crystal	symmetry	case	theory	result	expt.
rutile ZnF2	P42/mnm	-	PBEsol	average nearest-neighbour interatomic distance 2.028 Å; lattice parameter a 4.721 Å; c-axis lattice parameter 3.138 Å; mean distance between the zinc site and the 6 closest atoms 2.039 Å	a = 4.73, c = 3.146 Å (tetragonal)
NbZr2O6 (niobium zirconium oxide)	P-3m1, no. 164	(0001) biaxial strain, ε_∥ = +3.6%, ε_⊥ = 0	r2SCAN	average nearest-neighbour interatomic distance 2.209 Å; shortest Zr–neighbor distance in the first coordination shell 2.235 Å; longest Zr–X distance (X = first-shell neighbor) 2.261 Å	-
Pb1 Sb2 Te4	-	freestanding sheet	r2SCAN	average nearest-neighbour interatomic distance 3.094 Å; thickness between the outermost atoms 11.21 Å; lattice parameter a 4.374 Å; mean distance between the antimony site and the 6 closest atoms 3.104 Å	-
Fe5CuSe6 (iron copper selenide)	R-3, no. 148	(0001) biaxial strain, ε_∥ = +1.5%, ε_⊥ = 0	PBE	average nearest-neighbour interatomic distance 2.484 Å; shortest Fe–neighbor distance in the first coordination shell 2.417 Å; longest Fe–X distance (X = first-shell neighbor) 2.643 Å	-